Calculated properties

trigonal AlCNZr3 in P-3m1, Hf atom occupying a Zr lattice site (Hf_Zr) (next to 3 C), substituted fraction x = 1/18
functional: PET-MAD-S 1.6 (machine-learned potential)
substitutional energy: -0.09 eV

tetragonal AgIn5S4Se4 in P-42m, As atom occupying a Se lattice site (As_Se), substituted fraction x = 1/8
functional: DFT (LDA)
remark: doubtful: it includes the strain energy of another functional's geometry
substitutional energy: 1.22 eV

L11 PtCu in R-3m, Au substituting for Pt, 1 in 16
functional: r2SCAN+SOC
remark: doubtful: it includes the strain energy of another functional's geometry
substitutional energy: 0.38 eV

cubic O6OsRa2Y in Fm-3m, Ba atom occupying a Ra lattice site (Ba_Ra), substituted fraction x = 1/8
functional: DFT-HSE06
remark: not the ground state; doubtful: it includes the strain energy of another functional's geometry
substitutional energy: -0.40 eV